First-principles data

Compound  Symmetry  System  Functional  Density of states within about 0.4 eV of the Fermi level [states/eV per atom]
dititanium nitride  #164  neutral native titanium interstitial (Ti_{i}), 27-atom supercell  PBEsol  0.788